Simulation summary

first intermediate in the aqueous cleavage of the Si-O bond of Si(CH3)F2-OSiH3 (a cluster model of a low-k organosilicate) by HF, 3 further explicit waters, etchant at 1 mol/L, associative path; at this point: adduct
functional: ωB97M-V/SMD//B3LYP-D4
WBI(Si–O_leaving): 0.66
IAO charge on the central Si atom: 1.90 e
leaving O atom charge (IAO): -1.00 e

the intermediate in the aqueous cleavage of the Si-O bond of Si(OH)2-O in the ring Si(OH)2O(SiH2O) (a cluster model of strained SiO2) by HF with HCl, 3 further explicit waters, etchant at 1 mol/L, its parts already together, associative path; at this point: adduct
functional: ωB97M-V/SMD//B3LYP-D4
remark: a structure keeps a stray imaginary mode
WBI(Si–O_leaving): 0.66
IAO charge on the central Si atom: 1.93 e
leaving O atom charge (IAO): -1.05 e
bond order (Wiberg) of the new Si–F linkage: 0.54

fourth intermediate in the aqueous cleavage of the Si-O bond of SiF3-OSiH3 (a cluster model of SiO2) by F⁻, 4 further explicit waters, etchant at 1 mol/L, associative path; at this point: adduct
functional: ωB97M-V/SMD//B3LYP-D4
WBI(Si–O_leaving): 0.35
IAO charge on the central Si atom: 1.97 e
leaving O atom charge (IAO): -0.84 e

the second intermediate in the aqueous cleavage of the Si-O bond of Si(CF3)(OH)2-OSiH3 (a cluster model of a low-k film or a silane's monolayer) by H3PO4, 3 further explicit waters, etchant at 1 mol/L, associative path; at this point: adduct
functional: ωB97M-V/SMD//B3LYP-D4
WBI(Si–O_leaving): 0.39
IAO charge on the central Si atom: 1.75 e
leaving O atom charge (IAO): -0.85 e

sixth transition state in the aqueous cleavage of the Si-O bond of SiF3-OAl(OH)3⁻ (a cluster model of a silicate of Al) by OH⁻, 3 further explicit waters, etchant at 1 mol/L, associative path; at this point: Si-O breaks
functional: ωB97M-V/SMD//B3LYP-D4
remark: continuum solvation is poor at so high a charge
WBI(Si–O_leaving): 0.12
IAO charge on the central Si atom: 1.97 e
leaving O atom charge (IAO): -0.90 e

second intermediate in the aqueous cleavage of the Si-O bond of SiF-O at a bridgehead of the cage Si(OSiH2O)3SiH (a cluster model of SiO2) by HF, 3 further explicit waters, etchant at 1 mol/L, associative path; at this point: adduct
functional: ωB97M-V/SMD//B3LYP-D4
WBI(Si–O_leaving): 0.35
IAO charge on the central Si atom: 1.98 e
leaving O atom charge (IAO): -0.86 e

the second intermediate in the aqueous cleavage of the Si-O bond of Si(OH)2F-OSi(OH)3 (a cluster model of SiO2) by HF, 4 further explicit waters, etchant at 1 mol/L, associative path; at this point: adduct
functional: ωB97M-V/SMD//B3LYP-D4
WBI(Si–O_leaving): 0.39
IAO charge on the central Si atom: 1.99 e
leaving O atom charge (IAO): -0.86 e

the third transition state in the aqueous cleavage of the Si-O bond of Si(OH)3-OAl(OH)3⁻ (a cluster model of a silicate of Al) by F⁻, 3 further explicit waters, etchant at 1 mol/L, associative path; at this point: Si-O breaks
functional: ωB97M-V/SMD//B3LYP-D4
remark: continuum solvation is poor at so high a charge
WBI(Si–O_leaving): 0.23
IAO charge on the central Si atom: 1.92 e
leaving O atom charge (IAO): -0.87 e

the second intermediate in the aqueous cleavage of the Si-O bond of SiF3-OSi(OH)3 (a cluster model of SiO2) by HF2⁻, 2 further explicit waters, etchant at 1 mol/L, associative path; at this point: adduct
functional: ωB97M-V/SMD//B3LYP-D4
WBI(Si–O_leaving): 0.55
IAO charge on the central Si atom: 1.99 e
leaving O atom charge (IAO): -1.04 e

intermediate 1 for Si-N cleavage of Si(NHSiH$_{3}$)F$_{2}$-NHSiH$_{3}$ (Si3N4 cluster model) by H$_{3}$PO$_{4}$ in aqueous solution, 3 further explicit waters, etchant at 1 mol/L, associative path; at this point: adduct
functional: ωB97M-V/SMD//B3LYP-D4
bond order (Wiberg) of the new Si–O linkage: 0.37

intermediate in the aqueous cleavage of the Si-O bond of Si(OH)3-OPO(OH)2 (a cluster model of phosphosilicate glass) by HF2⁻ with NH4⁺, 3 further explicit waters, etchant at 1 mol/L, its parts already together, associative path; at this point: adduct
functional: ωB97M-V/SMD//B3LYP-D4
WBI(Si–O_leaving): 0.49
IAO charge on the central Si atom: 1.93 e
leaving O atom charge (IAO): -0.99 e
bond order (Wiberg) of the new Si–F linkage: 0.50

first intermediate of H$_{3}$PO$_{4}$-assisted hydrolysis of the Si-O bond of the SiO$_{2}$ cluster model SiF$_{3}$-OSi(OSiH$_{3}$)$_{3}$ in aqueous solution, 3 further explicit waters, etchant at 1 mol/L, associative path; at this point: adduct
functional: ωB97M-V/SMD//B3LYP-D4
WBI(Si–O_leaving): 0.69
IAO charge on the central Si atom: 2.03 e
leaving O atom charge (IAO): -1.02 e